Calculated properties

* an O vacancy with added 2 F near the interface of amorphous SiO2 on amorphous InGaZnO4 (model 2), 1.8 Å into the amorphous SiO2 from interface 2: HSE06 (remark: one site in one model; not checked against measurements) passivation reaction energy (negative if exothermic) exchanging atoms with F2 molecules (Fermi level at mid-gap of amorphous InGaZnO4) -5.02 eV, passivation reaction energy (negative if exothermic) from 2 HF, releasing H2 (Fermi level at mid-gap of amorphous InGaZnO4) 0.79 eV
* a Si dangling bond (backed by three O) with added F near the interface of nitrided SiO2 on Si(001), 5.9 Å into the amorphous SiO2 from interface 1: HISS (remark: one site in one model; the site was built around H, so may be tight; a lower structure may be missing; not checked against measurements) passivation reaction energy (negative if exothermic) exchanging atoms with F2 molecules (Fermi level at mid-gap of Si) -6.18 eV, passivation reaction energy (negative if exothermic) from HF, releasing 1/2 H2 (Fermi level at mid-gap of Si) -3.14 eV